Simulation summary

The reaction N-H* + ZrCl4 → N-ZrCl3* + HCl (first ligand exchange) on (NH2 + H)/Si(100)-(2×1) at one pair per dimer with all NH2 along the same edge of the row (simulation box cross-sectional area: 1.18 nm2) was studied in r2SCAN+rVV10 (remark: not checked against measurements), where its reactant Ead (negative for exothermic adsorption) equals -1.81 eV, its ΔE from infinitely separated reactants to infinitely separated products equals 0.01 eV, its reaction energy at the best site found, after byproduct desorption and relative to the separated reactants equals -0.06 eV, its ΔE_rxn from separated reactants to products still adsorbed on the surface equals -0.69 eV and its volatile by-product desorption energy equals 0.70 eV.
The reaction O-Sn(NMe2)3* + H → O-Sn(NMe2)2* + HNMe2 (ligand's removal by a hydrogen atom; following O-H* + Sn(NMe2)4 → O-Sn(NMe2)3* + HNMe2; the grafted Sn is bonded to one O of the surface) on α-cristobalite SiO2(101) terminated by 4.9 non-geminal single silanol groups per nm² (slab model with a 1.63 nm² lateral cell) was studied in HSE06-D3(BJ)//r2SCAN+rVV10 (remark: not checked against measurements; the surface has already gained unpaired spins), where its pre-reaction adsorption energy, negative when bound equals -0.83 eV.